rev-vdW-DF2 predicts that Sc(CH3NCH2)(N(CH3)2) adsorbed on Al/Sc-terminated Al3Sc(111) has a shortest Sc–Al bond length between adsorbate and surface of 2.67 Å, a nearest-neighbor distance from adsorbate Sc to surface Sc of 3.43 Å, a shortest C–Al bond length between adsorbate and surface of 2.19 Å, a shortest C–Sc bond length between adsorbate and surface of 2.50 Å, a shortest N–Sc bond length between adsorbate and surface of 2.20 Å and a maximum Sc–N bond distance in the adsorbate of 2.20 Å.